r2SCAN ΔSCF predicts that an O atom (of a hydroxyl; neighbours Ga at 1.89 Å (which has 4 O), In at 2.30 Å (6 O), In at 2.46 Å (5 O); H at 0.980 Å; 0.98 Å from the defect) at interstitial H (charge -1; as a hydroxyl; nearest metals Ga at 2.4 Å, In at 2.6 Å, In at 2.7 Å, Ga at 2.8 Å and Ga at 2.9 Å) in indium gallium oxide (amorphous, 1 In per 1 Ga) (remark: a learned potential made the glass; the structure isn't a minimum in HSE06; metals trap two of the electrons, and in HSE06 such forms are almost never as stable as charge +1; includes a lasting rearrangement of the glass; without the cell's charged background, about 0.2 eV higher per unit of positive charge) has an O 1s core-level shift (CLS) from the mean O binding energy in the pristine film of 2.22 eV. r2SCAN+rVV10 predicts that an O atom (bonded to Mo; one of 2 alike) of gaseous dichlorodioxomolybdenum (MoO2Cl2) (in the isolated-molecule limit) has an O–Mo bond length of 1.68 angstrom. LC-ωPBE predicts that a Si dangling bond (backed by three Si, a centre of the Pb family) near the interface of SiO₂ on (110) silicon (0.9 Å into the Si from interface 1, total charge 0, reaction: Si• + HCl → Si-Cl + H) (remark: one path at one site in one model; the released atom ends up bonded, not free; not checked against measurements) has an Ea,fwd of 0.37 eV, a back-reaction barrier, Eb,rev of 1.42 eV and an energy change of the reaction (products minus reactants) of -1.04 eV. ωB97M-V//ωB97X-D3(BJ) predicts that the dissociative (e,2e) ionization of gas-phase Ni(OH) to OH⁺ and neutral Ni (remark: not checked against measurements; the double hybrid and the other functionals disagree) has a thermodynamic threshold energy at 0 K of 16.42 eV. PBE0-D3(BJ)//ωB97X-D3(BJ) predicts that the gas-phase dissociative electron attachment e⁻ + Sn(SMe)4 → Sn(SMe)3 + SMe⁻ (remark: not checked against measurements) has a thermodynamic threshold energy at 0 K of 1.03 eV. r2SCAN+rVV10 gives a C atom (bonded to H, O and C, and to Ru of the surface) of intact adsorbed butanal on Ru(0001), with a quarter layer of O in hcp hollows (2×2) (coverage 0.99 per nm²) a C–H bond length of 1.10 angstrom, a C–O bond length of 1.40 angstrom, a r(C-C) of 1.52 angstrom, an adsorbate–surface C–Ru bond length of 2.14 angstrom and a Δz above the uppermost heavy atom of the adsorbate-free surface of 0.9 angstrom. rev-vdW-DF2//r2SCAN+rVV10 predicts that a full inhibitor layer of pyridine (bound by pyridine → C5H4N* + ½ H2) on clean molybdenum (110) surface (4.6 molecules per nm² in a 1.54 nm² surface cell) (remark: r2SCAN+rVV10 missed its lab check on layers' densities and losses) has an average energy change of the reaction per molecule of -1.75 eV and a reaction energy for refilling the vacancy left by the most weakly bound molecule of -0.96 eV. RPBE//rev-vdW-DF2 predicts that CH3CCH adsorbed on Si-terminated C49-TiSi2(021) (axes a < c < b) (remark: the same calculation in rev-vdW-DF2 missed its lab check on binding energies) has a free energy of adsorption with harmonic vibrational contributions at 200 °C and 10 Pa of -0.04 eV, a free energy of adsorption with harmonic vibrational contributions at 300 °C and 10 Pa of 0.24 eV and a free energy of adsorption with harmonic vibrational contributions at 400 °C and 10 Pa of 0.51 eV.